First-principles data

Formula  Space group  Case  experimental value  Method  Result
rhombohedral CdNiO2  No. 166  +2.4% biaxial strain in the (0001) plane  -  PBE  unit-cell parameter a 3.248 Å; lattice parameter c 15.24 Å; calculated density 7.266 g/cm^3; average nearest-neighbour interatomic distance 2.218 Å; minimum first-shell distance around Ni 2.166 Å; longest Ni bond length in the first coordination shell 2.166 Å
TiS  P63/mmc  +0.8% uniaxial strain along [0001]  unstrained TiS (NiAs type, P63/mmc): a = 3.299, c = 6.38 Å; unstrained TiS (P63/mmc): density 4.57 g/cm³ (x-ray)  PBEsol  unit-cell parameter a 3.200 Å; lattice parameter c 6.467 Å; calculated density 4.630 g/cm^3; average nearest-neighbour interatomic distance 2.455 Å; minimum first-shell distance around S 2.455 Å; longest S bond length in the first coordination shell 2.455 Å
Bi4Se3Te3  Pm  +0.5% biaxial strain in the (001) plane  -  PBE+D3(BJ)  unit-cell parameter a 11.87 Å; cell parameter along the b axis 4.252 Å; lattice parameter c 12.15 Å; calculated density 7.884 g/cm^3; average nearest-neighbour interatomic distance 2.891 Å; minimum first-shell distance around Te 2.950 Å
Lu2Mn21C6  Fm-3m  -  -  PBE  unit-cell parameter a 10.62 Å
orthorhombic CoMgO4Si  No. 62  -  -  PBE+U  unit-cell parameter a 10.28 Å; cell parameter along the b axis 6.075 Å; lattice parameter c 4.814 Å
rhombohedral ordered YSc0.5In0.5N2  No. 160  -  -  PBEsol  unit-cell parameter a 3.351 Å; lattice parameter c 32.22 Å; calculated density 6.257 g/cm^3; average nearest-neighbour interatomic distance 2.333 Å
Gd3FeCo  C2/m  -  -  PBE+U  unit-cell parameter a 13.42 Å; cell parameter along the b axis 3.944 Å; lattice parameter c 9.790 Å; conventional unit cell angle β 113.2 degrees
HfZr2Nb2N5  R3m  -  -  r²SCAN  unit-cell parameter a 3.186 Å; lattice parameter c 38.96 Å; calculated density 8.972 g/cm^3; average nearest-neighbour interatomic distance 2.237 Å